Computed values

At the PBEsol level, a Ni_Bi⁰ center in Ni2In2Bi (P3m1, no. 156) (30-atom host supercell, chemical potentials taken from the elemental phases) shows a formation energy of -0.11 eV.
At the SevenNet-l3i5 (machine-learned potential) level, a V_Ba⁰ center in Ba2IrAgC (P4/mmm, no. 123) (30-atom host supercell, chemical potentials taken from the elemental phases) (remark: doubtful) shows a formation energy of 1.72 eV.
At the PBEsol level, an Au_Ag⁰ center in Mg2AuAg (P4/mmm, no. 123) (32-atom host supercell, chemical potentials taken from the elemental phases) shows a formation energy of -0.71 eV.
According to PBEsol, a V_Ni⁰ center in AgCuNiSn (R-3m, no. 166) (32-atom host supercell, chemical potentials taken from the elemental phases) has a formation energy of 0.07 eV.
According to PBEsol, a V_O⁰ center (site 3 of 6) in HfTi2O6 (P1, no. 1) (36-atom host supercell, chemical potentials taken from the elemental phases) has a formation energy of 4.75 eV.
According to r²SCAN+D3(BJ), a V_S⁰ center in HfTaSSe3 (P3m1, no. 156) (24-atom host supercell, chemical potentials taken from the elemental phases) has a formation energy of 2.96 eV.
At the PET-MAD-S 1.6 (machine-learned potential) level, an Al_W⁰ center in Ti4WAl2C3 (R3m, no. 160) (40-atom host supercell, chemical potentials taken from the elemental phases) shows a formation energy of 0.65 eV.
At the r2SCAN level, a P_B⁰ center (site 3 of 3) in Ga2Al2B3P7 (Cm, no. 8) (42-atom host supercell, chemical potentials taken from the elemental phases) shows a formation energy of 1.24 eV.
According to LDA, a Si_Mg⁰ center in MgRuCoSi (F-43m, no. 216) (32-atom host supercell, chemical potentials taken from the elemental phases) has a formation energy of -2.16 eV.
At the BEEF-vdW level, a neutral Rb vacancy (10-fold site) in RbSO2H (C2/m) (40-atom cell, from the pure elements) (remark: doubtful: it includes the strain energy of another functional's geometry) shows a formation energy of 4.43 eV.
According to LDA, a V_Al⁰ center (site 1 of 2) in GaAl5P6 (P31m, no. 157) (36-atom host supercell, chemical potentials taken from the elemental phases) (remark: doubtful: it includes the strain energy of another functional's geometry) has a formation energy of 5.19 eV.
According to N12, a V_Se⁰ center in HgGa2Se2Te2 (C2, no. 5) (35-atom host supercell, chemical potentials taken from the elemental phases) (remark: doubtful: it includes the strain energy of another functional's geometry) has a formation energy of 2.12 eV.
At the r²SCAN+SOC level, a neutral Si interstitial in Sn4Ge3Si5 (Pm) (24-atom cell, from the pure elements) shows a formation energy of 3.17 eV.
According to PBEsol, a V_Mo⁰ center (next to 6 C) in CrMo3C2N2 (P3m1, no. 156) (32-atom host supercell, chemical potentials taken from the elemental phases) has a formation energy of 4.66 eV.
At the HSE06 level, a Pb_Se⁰ center (site 3 of 3) in Pb5SSe3Te (Cm, no. 8) (30-atom host supercell, chemical potentials taken from the elemental phases) (remark: doubtful: it includes the strain energy of another functional's geometry) shows a formation energy of 3.17 eV.
At the PBEsol level, a V_P⁰ center (next to 2 B) in AlB2P2As (Cmc21, no. 36) (72-atom host supercell, chemical potentials taken from the elemental phases) (remark: doubtful: it relaxed to a cell whose proportions differ from the given one's by over 8%) shows a formation energy of 2.58 eV.
At the HSE06 level, an O_i⁰ center in Sn3GeSi2 (I-4m2, no. 119) (30-atom host supercell, chemical potentials taken from the elemental phases) (remark: doubtful: it includes the strain energy of another functional's geometry) shows a formation energy of -2.06 eV.
At the LDA level, a V_Bi⁰ center in Sc6RuBi2 (P-62m, no. 189) (27-atom host supercell, chemical potentials taken from the elemental phases) (remark: doubtful: it includes the strain energy of another functional's geometry) shows a formation energy of 3.67 eV.
At the PBEsol level, a neutral V-on-Nb antisite in VTa3NbC5 (R3m) (40-atom cell, from the pure elements) shows a formation energy of 0.48 eV.
According to MACE-MPA-0 (machine-learned potential), a Li_i⁰ center in Ge11Si (P31m, no. 157) (Ge-rich case, periodic cell with 72 atoms) has a formation energy of -0.10 eV.
At the r2SCAN level, a Si_Ge⁰ center (site 3 of 6) in Ge3Si (R3m, no. 160) (Ge-rich case, periodic cell with 72 atoms) shows a formation energy of -0.07 eV.
According to r2SCAN, a V_Cu⁰ center (site 2 of 3) in Ag4Cu3 (I4mm, no. 107) (Ag-rich case, periodic cell with 35 atoms) has a formation energy of 0.62 eV.
According to LDA, a V_Al⁰ center in MnIr3Al2 (P4/mmm, no. 123) (24-atom host supercell, chemical potentials taken from the elemental phases) (remark: doubtful: it includes the strain energy of another functional's geometry) has a formation energy of 4.03 eV.
At the HSE06 level, a neutral C interstitial in TaNi4Cu (F-43m) (24-atom cell, from the pure elements) (remark: doubtful: it includes the strain energy of another functional's geometry) shows a formation energy of 2.11 eV.
At the PET-MAD-S 1.6 (machine-learned potential) level, a V_C⁰ center in Sc4C2F (R-3m, no. 166) (28-atom host supercell, chemical potentials taken from the elemental phases) shows a formation energy of 2.74 eV.
According to r2SCAN, a Se_Sc⁰ center (site 2 of 3) in Sc5Se8 (C2/m, no. 12) (Se-rich case, periodic cell with 26 atoms) has a formation energy of 0.49 eV.
According to r²SCAN+SOC, an Al_Ta⁰ center in Hf4Ta2Al3C3 (C2/c, no. 15) (24-atom host supercell, chemical potentials taken from the elemental phases) (remark: doubtful: it includes the strain energy of another functional's geometry) has a formation energy of 1.91 eV.
At the PET-OMAD-S (machine-learned potential) level, a neutral Ga vacancy (next to 2 N) in Ga2NAs (Cm) (32-atom cell, from the pure elements) shows a formation energy of 1.47 eV.
According to r2SCAN, an Al_Ga⁰ center (site 1 of 2) in ZnGa3Al12 (P4/mmm, no. 123) (32-atom host supercell, chemical potentials taken from the elemental phases) has a formation energy of -0.22 eV.
At the PBEsol level, a v_Pd⁰ center (site 4 of 5) in ScVPd14 (P4/mmm, no. 123) (32-atom host supercell, chemical potentials taken from the elemental phases) shows a formation energy of 1.63 eV.
According to PET-OMat-S (machine-learned potential), a neutral Al-on-Ru antisite in Hf2RuAl3 (R-3m) (24-atom cell, from the pure elements) has a formation energy of 0.65 eV.
At the HSE06 level, a H_i⁰ center in MgO (Ibam, no. 72) (Mg-rich case, periodic cell with 48 atoms) (remark: doubtful: it includes the strain energy of another functional's geometry) shows a formation energy of 2.56 eV.